DFT results

formula, system, method, remark, difference in gas-referenced transition-state energy between the covered and clean surfaces (covered − clean) [eV]
reaction MoO2(acac)2* → MoO2(CH3C(O)CHC(CH2)O)(acac)* + H* on Mo(321) precovered with 5.4 Si per nm², "1.67 nm² cell, acac: acetylacetonate", optB88-vdW//rev-vdW-DF2, the same calculation in rev-vdW-DF2 missed its lab check on clean surfaces' barriers; the clean surface was searched harder than the layer; it binds differently on the clean surface, 2.94
the reaction Ru(dmpd)2* → Ru(dmpd)* + dmpd* on Ru(0001) precovered with 7.5 NH per nm², "1.59 nm² cell, dmpd: 2,4-dimethylpentadienyl", RPBE//rev-vdW-DF2, the layer has a lower arrangement that the search missed; the saddle has no imaginary mode on a rigid slab; the clean surface's value is doubtful; the clean surface was searched harder than the layer; the saddle is mainly another motion than the bond's breaking; it binds differently on the clean surface, 3.19